ordered Ge0.25Si0.75 [P-4m2], point defect Ta_Ge, an ordered alloy / DD-RSH-CAM (remark: this method missed its lab check on levels) / classical energy barrier to non-radiative electron capture by the defect in charge state +1: 0.07 eV
single Ga atom on Se-deficient freestanding monolayer 1H-WSe2, two neighbouring Se atoms removed from the top surface / RPBE on r2SCAN+rVV10 geometries (remark: the same calculation in r2SCAN+rVV10 missed its lab check) / E_sheet + E_free atom − E_sheet+atom at the most stable site: 1.33 eV / energy at the penetration transition state, referenced to the free atom: 1.82 eV / energy relative to an adatom on the pristine sheet at its deepest site: -0.86 eV / energy of the penetration transition state referenced to the adatom on the pristine sheet: 2.29 eV
2H-MoTe2, point defect Ni_Mo / r2SCAN+rVV10 with HSE06 band edges (remark: a charge may not be stable; a further charge may be stable; this method missed its lab check) / highest stable charge q: 2 e
Ta(110) surface carrying 6.5 adsorbed chlorine atoms per nm², with no termination before adsorption, removal of one surface atom as TaCl3(g), 0.92 nm² cell / RPBE//r2SCAN+rVV10 (remark: not checked against measurements; an upper bound) / lowest removal energy found among the sites, with any ligands supplied by the surface: 6.42 eV
Sn_Zn near the a-Al2O3/a-InGaZn4O7 interface, 2.7 Å into the amorphous InGaZn4O7 from interface 2, at a site bonded to 4 O / TASK (remark: one site in one model; not converged with the cell's size; the same calculation in HSE06 missed its lab check) / effective correlation energy U (negative for negative-U behavior), charge state +1: -1.57 eV
a-Zn2SiO4, reaction Si-O + H2 → Si-H + H-O of one molecule with one Si-O bond, at one 1.65 Å bond picked for a low product, with the attacked Si bonded to 4 O, and the leaving O to 1 Si and 2 Zn at angles of 91° and 111° to the bond / rev-vdW-DF2 on r2SCAN+rVV10 geometries (remark: not checked against measurements; a learned potential made the glass; the search is unsure in glasses with a metal) / energy of the pre-reaction complex relative to the gas-phase molecule and the bare glass: 0.23 eV
2×1-reconstructed Si(100) with each dimer atom terminated by one H, reaction Si-H* + SbCl3 → Si-SbCl2* + HCl (ligand exchange on a hydrogen-ended surface), 1.18 nm² cell / r2SCAN+rVV10 / R(H-Cl) in the transition-state geometry, new bond: 1.51 Å / R(Sb-Si) in the transition-state geometry, new bond: 2.91 Å / TS bond length of the Si–H bond that is cleaved: 1.87 Å / TS bond length of the Sb–Cl bond that is cleaved: 2.88 Å / lower bound on the imaginary frequency of the transition state: 664 cm⁻¹
monoclinic ZrO2 [P21/c], Mg_Zr–Nb_Zr center, in its lowest form at each charge / r2SCAN meta-GGA (remark: the pair may not be bound; the supercell may bias an open shell's anisotropy; not checked against measurements) / min eig(Pij), elastic dipole tensor, q = -3, EF − E_VBM = 0 (positive for expansion): -2.9 eV / intermediate principal value of the elastic dipole tensor (positive = expansive) for charge state -3, Fermi level at the VBM: 0.3 eV / P_max(q = -3, EF = E_VBM), largest eigenvalue of the elastic dipole tensor (positive = expansion): 11.6 eV
As on Ga's site with added H near the interface of Al2O3 on As-terminated In0.5Ga0.5As(001), 2.3 Å into the In0.5Ga0.5As from interface 1, the upper As-terminated (001) face of In0.5Ga0.5As against Al2O3 / HSE06 hybrid DFT (remark: one site in one model; not checked against measurements) / energy released on binding a free H atom, with the defect in charge state +1 both before and after: 2.51 eV / energy released on binding a free H atom, with the defect in charge state 0 both before and after: 1.78 eV / energy released on binding a free H atom, with the defect in charge state -1 both before and after: 2.54 eV / binding energy with respect to free atomic hydrogen (positive if favorable) for a Fermi level at the In0.5Ga0.5As valence band edge: 2.50 eV / energy gain on capture of a neutral H atom from vacuum (Fermi level at the centre of the In0.5Ga0.5As gap, positive if exothermic): 2.46 eV / binding energy relative to an isolated H atom with the Fermi level at the conduction band minimum of In0.5Ga0.5As (positive = bound): 2.20 eV
amorphous In-Ga-Zn oxide (In:Ga:Zn = 4:1:1), O atom (bonded to 2 In and 1 Ga; 2.71 Å from the defect) at interstitial H (charge +1; as a hydroxyl; nearest metals Ga at 2.3 Å, Ga at 2.6 Å, In at 2.7 Å, Zn at 3.2 Å and In at 3.2 Å) / LAK on r2SCAN geometries (remark: such values missed their lab check; a learned potential made the glass) / NQCC C_Q for ¹⁷O: 3.19 MHz
the reaction HCOOH* → COOH* + H* on Ru(10-15) precovered with 1.2 dmbd per nm², 1.69 nm² cell, dmbd: 2,3-dimethylbutadiene / harmonic transition-state theory on rev-vdW-DF2 (remark: this method missed its lab check on clean surfaces' barriers; any barrier to entering the layer is left out) / log₁₀ of the reaction probability per gas-surface collision at 300 °C, without blocking by the layer: 0.0
SiHMe3 adsorbed on bare rutile SnO2(110), coverage 0.78 per nm², intact / r2SCAN+rVV10 (remark: at best metastable, as a reacted form is lower in r2SCAN+rVV10) / surface distortion energy: 0.14 eV / molecular deformation energy on adsorption: 0.15 eV / adsorbate-surface interaction energy E_int at the adsorbed geometry: -1.61 eV / adsorption energy contribution from nonlocal vdW correlation: -0.40 eV